Simulation summary

In$_{3}$GaNAs$_{3}$ in R3m; DFT-r2SCAN (remark: without LO-TO splitting); highest zone-center phonon frequency: 511 cm-1
MgRuGa intermetallic in Cmcm; MACE-MPA-0 (machine-learned potential); volume: 16.2 Å³/atom
tungsten hydride (WH) in P6$_{3}$/mmc, under biaxial strain of -4.5% in the (0001) plane; HISS+SOC (remark: without LO-TO splitting); highest zone-center phonon frequency: 1157 cm-1
yttrium hafnium indium nitride (Y$_{2}$HfInN) in P4/mmm; DFT-HSE06 (remark: doubtful: it includes the strain energy of another functional's geometry); formation energy: -0.96 eV/atom
PtSeSO$_{8}$ in Cm, +1.6% (010) biaxial strain, out-of-plane dimension fixed; rVV10 (remark: without LO-TO splitting); highest zone-center phonon frequency: 1247 cm-1
Sn$_{2}$GeSi in P3m1; GFN1-xTB (tight binding); bulk modulus: 56 GPa
cesium magnesium antimonide (CsMg$_{4}$Sb$_{3}$) in P4/mmm; MACE-MPA-0 (machine-learned potential); formation energy: -0.48 eV/atom
CdHgZn2Se3Te in P1; PBE0; bulk modulus: 53 GPa